Computed values

1. aqueous [CrO(O2)2(OH)]⁻ ion, roughly pentagonal pyramidal, singlet, ligand bound by 4 O; ligand, in any protonation state: peroxide: B3LYP-D4/C-PCM with no outer waters shortest Cr–O(ligand) bond length 1.826 angstrom, longest bond length from Cr to the ligand's O 1.851 Å, Cr–O(oxido) bond length 1.548 angstrom, bond distance between chromium and the hydroxyl oxygen 1.870 angstrom